First-principles data

Cr2Pd3Pt5 (Pm, No. 6), spins ferromagnetic; HSE12s (remark: doubtful: the cell isn't fully relaxed); net magnetic moment μ: 0.63 Bohr magnetons per atom
V2SSe3 (Pmn2_1, No. 31); DFT (r2SCAN); net magnetic moment μ: 0.36 Bohr magnetons per atom
LaYPt4Ni6 (Immm), spins alternating (010) planes; hybrid DFT (HSE06) (remark: doubtful); net magnetic moment μ: 0.00 Bohr magnetons per atom
Li2NiBr5 (Cm, No. 8), +1.6% biaxial strain in the (010) plane, other dimensions held; DFT (r2SCAN); net magnetic moment μ: 0.00 Bohr magnetons per atom
rhombohedral BiFeO3; PBEsol+SOC; net magnetic moment μ: 0.00 Bohr magnetons per atom; vs measured: BiFeO3 (perovskite): saturation moment per atom = 0.01 μB (in a saturating field, 5 K, weak ferromagnetism of canted antiferromagnet, epitaxial film, SQUID magnetometry)
ZnNiO2 (R3m, No. 160), spins up-down-up-down; WC; net magnetic moment μ: 0.00 Bohr magnetons per atom
V3TeSe5 (Cm, No. 8), on the lattice of Ta3TeSe5; HSE06+D3(BJ); net magnetic moment μ: 0.40 Bohr magnetons per atom
NiWO4 (P2/c); HSEsol; net magnetic moment μ: 0.33 Bohr magnetons per atom
C6H8Cl6Cu2N4 (P-1, No. 2), -2.4% biaxial strain in the (001) plane; M11 (remark: not the ground state); net magnetic moment μ: 0.08 Bohr magnetons per atom
LaMoO4 (I4_1/amd, No. 141), on the lattice of GdMoO4; DFT (PBEsol); net magnetic moment μ: 0.15 Bohr magnetons per atom
LaNiO2 (P4/mmm, No. 123), at 15 GPa; WC; net magnetic moment μ: 0.01 Bohr magnetons per atom
Tl4MnSnF12 (R-3m, No. 166), +0.5% biaxial strain in the (0001) plane; DFT (PBEsol); net magnetic moment μ: 0.17 Bohr magnetons per atom